F/H-terminated GaN(101̄0) (F on every top Ga, H on every top N) with 8.1 HF nm⁻² adsorbed, simulation cell with a 0.99 nm² cross-section parallel to the surface by r2SCAN+rVV10 (remark: a rebuilt layer, which a real surface needn't reach; from a provisional projection) -> mean H-N ICOHP (added H bonded to 1 N) -9.40 eV, mean H-N bond order ICOBI (added H bonded to 1 N) 0.84